Simulation summary

Within strained cells' levels (r2SCAN, without spin-orbit coupling), ordered W0.5Mo0.5O3 in R3 (temperature: 900, bands: hse06, carriers: electrons, doping: 19) is found to have a deformation potential Ξ of the conduction band of 1.2 eV.

Within r2SCAN meta-GGA, CsRh5S8 in C2/m (no spin) is found to have a formation energy from the elements of -0.7 eV atom⁻¹.

The (001) surface of Pr4BiPdSe3 in Amm2 was studied in r2SCAN+rVV10, where its E_surf equals 0.7 J/m².

Within r2SCAN meta-GGA, Al2Si7C7N2 in Cmc21 is found to have a volume of 10 Å^3/atom.